| compound | system | functional | remark | theoretical mean energy of the second-lowest minority-spin Cd p level in the gap (above the valence band edge) [eV] | theoretical bottom of the second-lowest minority-spin Cd p level in the gap (above the valence band edge) [eV] | theoretical top of the second-lowest minority-spin Cd p level in the gap (above the valence band edge) [eV] | filling of the second-lowest minority-spin Cd p level in the gap [%] | share on Cd of the second-lowest minority-spin Cd p level in the gap [%] |
|---|---|---|---|---|---|---|---|---|
| 4H-SiC (space group P6₃mc) with 1.56% of the C atoms replaced by Cd (7.6×10²⁰ cm⁻³) | neutral dopant in a periodic supercell, hexagonal site with 4 Si neighbors, undoped r2SCAN lattice parameters, 3m site symmetry, without SOC | TASK on r2SCAN geometries | not checked against measurements | 2.74 | 2.48 | 2.96 | 0.0 | 30 |